DFT results

low-density amorphous structure of InGaZnO<sub>4</sub> at 5.24 grams per cubic centimetre, O atom (neighbours Zn at 2.00 Å (which has 4 O), Zn at 2.02 Å (4 O), Zn at 2.08 Å (4 O), In at 2.15 Å (5 O); 2.62 Å from the defect) at interstitial H (charge -1; as H on metal; nearest metals Zn at 1.8 Å, In at 1.9 Å, Zn at 2.7 Å, Ga at 2.7 Å and In at 2.8 Å) | r²SCAN (remark: not checked against measurements; a learned potential made the glass; usually not the lowest form at this charge; includes a lasting rearrangement of the glass; without the cell's charged background, about 0.2 eV higher per unit of positive charge; with the core hole its sign may differ) | O 1s binding energy shift in the initial-state approximation, relative to the O mean in the pristine film -0.41 eV | O 1s BE shift (initial state only, same atom, defective minus pristine) -0.37 eV